compound  space group  system  functional  remark  result
one H substituting for O in amorphous In-Ga-Mg oxide (In:Ga:Mg = 1:1:1)  -  q = 0, H–In = 1.77 Å, H–Mg = 2.26 Å, nearest O at 2.85 Å from H  r2SCAN meta-GGA  a learned potential made the glass  net charge on H by Bader partitioning -0.47 e
one H substituting for O in amorphous In-W-Zn oxide (In:W:Zn = 3:1:2)  -  q = 0, H–Zn = 1.67 Å, H–In = 1.80 Å, nearest O at 2.43 Å from H  r2SCAN meta-GGA  a learned potential made the glass  net charge on H by Bader partitioning -0.41 e
one hydrogen atom introduced into the amorphous W2C structure  -  single supercell, highest TS on the easiest percolation path, d(W) = 1.75, 1.84, 2.12 Å  r2SCAN meta-GGA  a learned potential made the glass  atoms-in-molecules (AIM) net charge on the H atom -0.41 e; approximate partial atomic volume of hydrogen 1.6 Å3; maximum atomic displacement in the host (occurring for C) 0.42 Å
Ru  P63/mmc  cleavage through a sheet of interstitial H in the (0001) plane, 5.26 H per nm² or 1 per 3 primitive cells of the plane, neutral cell, cut between atomic planes 2.13 Å apart, with H on the relaxed surface after cleaving  r2SCAN meta-GGA  -  QTAIM atomic charge q(H) -0.27 e; d_min(H-Ru) 1.899 Å; H height above the topmost host atom 1.06 Å